Simulation summary

AlN (P63mc) with Bi on 2.78% of the N sites (1.3×10²¹ cm⁻³), periodic array of neutral dopants, at the undoped r2SCAN lattice, site symmetry 3m by r²SCAN (remark: not checked against measurements) -> mean nearest-neighbor distance of Bi 2.383 Å, shortest nearest-neighbor distance of Bi 2.366 Å, longest nearest-neighbor distance of Bi 2.432 Å, displacement of Bi from the lattice site 0.21 Å, mean nearest-neighbor distance of the replaced atom in the undoped host 1.891 Å